Computed values

* BCl<sub>3</sub> on bare TiN(111) (Ti termination), intact molecule, surface coverage 1.08 nm^-2: vdW-DF2 (remark: at best metastable, as a reacted form is lower in r2SCAN+rVV10) shortest bond from adsorbate Cl to surface Ti 2.56 Å
* NbCl5 adsorbed on bare anatase TiO2(101), coverage 0.86 per nm², intact: r²SCAN+rVV10 (remark: at best metastable, as a reacted form is lower in r2SCAN+rVV10) shortest bond from adsorbate Cl to surface Ti 2.51 Å, shortest bond from adsorbate Nb to surface O 1.88 Å, largest change in Nb-Cl bond length on adsorption 0.275 Å